Calculations on calcium strontium orthosilicate (SrCaSiO4) (space group Cmcm) with rigid-ion Morse (force field) (remark: doubtful: it relaxed to a cell whose proportions differ from the given one's by over 8%) yield a lowest optical phonon frequency at Γ (imaginary shown as negative) of 117.2 1/cm.
With SevenNet-l3i5 (machine-learned potential), we obtain for Mg2VSb3 (space group Cmcm) a lowest optical phonon frequency at Γ (imaginary shown as negative) of -49.73 1/cm.
Calculations on Pb4Zn2N2AsP (space group Pm) with MACE-MPA-0+D3(BJ) (machine-learned potential) (remark: doubtful: it relaxed to a cell whose proportions differ from the given one's by over 8%) yield a lowest optical phonon frequency at Γ (imaginary shown as negative) of 19.99 1/cm.
Calculations on CH3SiNO (space group Pnma) with rVV10 yield a lowest optical phonon frequency at Γ (imaginary shown as negative) of 48.96 1/cm.
Calculations on C18H10Cl2N2O4 (space group P21/c) with r²SCAN+D3(BJ) yield a lowest optical phonon frequency at Γ (imaginary shown as negative) of 27.05 1/cm.
Calculations on Zr3Co2Cu (space group P4/mmm) with EAM (force field) yield a lowest optical phonon frequency at Γ (imaginary shown as negative) of 102.6 1/cm.
Calculations on tricobalt boride (Co3B) (space group I-42m) with MACE-MPA-0 (machine-learned potential) yield a lowest optical phonon frequency at Γ (imaginary shown as negative) of -77.75 1/cm.
With GGA-PBEsol, we obtain for Ba2ScTaO6 (space group P4/mmm) (-1.5% [001] uniaxial strain) a lowest optical phonon frequency at Γ (imaginary shown as negative) of -80.33 1/cm.
Calculations on LaPd5 (space group F-43m) with SevenNet-0 (machine-learned potential) yield a lowest optical phonon frequency at Γ (imaginary shown as negative) of 30.14 1/cm.
Calculations on Cu2STe (space group I-42d) with GGA-PBEsol yield a lowest optical phonon frequency at Γ (imaginary shown as negative) of 57.03 1/cm.
Calculations on PdSi2 (space group Fm-3m) with GGA-PBEsol yield a lowest optical phonon frequency at Γ (imaginary shown as negative) of 250.6 1/cm.
Calculations on LaRu2CP (space group Cmcm) with SevenNet-0 (machine-learned potential) yield a lowest optical phonon frequency at Γ (imaginary shown as negative) of 63.36 1/cm.
Calculations on TaCu2 (space group I4/mmm) with SG4 yield a lowest optical phonon frequency at Γ (imaginary shown as negative) of 142.0 1/cm.
With GGA-PBEsol, we obtain for anatase-type zirconia a lowest optical phonon frequency at Γ (imaginary shown as negative) of 128.2 1/cm, a relative permittivity εr (electronic contribution, averaged over directions) of 4.476, a directionally averaged long-wavelength refractive index of 2.116 and a ne − no of -0.048. Experimentally, ZrO2 (cubic, Fm-3m) has a refractive index of 2.18 (single crystal, at 589 nm, synthetic gem cubic zirconia). Experimentally, ZrO2 (phase not stated) has an electronic permittivity of 4.84 and a size of the birefringence of 0.07.
Calculations on Mo4GeC2As (space group P-6m2) with MACE-MPA-0 (machine-learned potential) yield a lowest optical phonon frequency at Γ (imaginary shown as negative) of 69.53 1/cm.
Calculations on LiF2H (space group R-3m) (+4.5% biaxial strain in the (11-20) plane, other dimensions held) with GGA-PBEsol yield a lowest optical phonon frequency at Γ (imaginary shown as negative) of 132.2 1/cm, a relative permittivity εr (electronic contribution, averaged over directions) of 1.899 and a directionally averaged long-wavelength refractive index of 1.378. Experimentally, unstrained LiF2H (R-3m) has a refractive index of 1.319 (at 589 nm, middle principal value).